Calculated properties

ZnN2O6 (Pa-3, no. 205), uniaxial [110] strain of -0.8% by DFT-PBEsol -> V/N 12 Å³/atom
Ca2Ag (P-62m) by r2SCAN-L (remark: doubtful: it includes the strain energy of another functional's geometry) -> ΔHf -0.2 eV per atom
Pb4TaNbO9 (P3c1, no. 158) by DFT-r2SCAN -> reciprocal of the direction-averaged inverse hole effective mass 0.893 m_e
TaIrGe (P-42m, no. 111) by DFT-PBEsol -> polycrystalline longitudinal elastic wave velocity vl 4.648 km s⁻¹, transverse sound velocity vt of the polycrystalline aggregate 2.307 km s⁻¹, θD from the mean sound velocity 293.9 K
RuAl2 (I4/mmm), -0.75% biaxial strain in the (100) plane by DFT-r2SCAN -> V/N 14 Å³/atom
BaFeSb2O6 (R3, no. 146) by vdW-DF-C09 (remark: doubtful: it relaxed to a cell whose proportions differ from the given one's by over 8%) -> ΔHf -1.7 eV per atom
anti-CdI2-type Ti2O (P-3m1, no. 164), +1% [0001] uniaxial strain, lateral dimensions fixed by revTPSS -> calculated E_gap 0.0 eV
Sr2Ag2SeTeF2 (Cmm2, no. 35) by DFT-HSE06 -> V/N 22 Å³/atom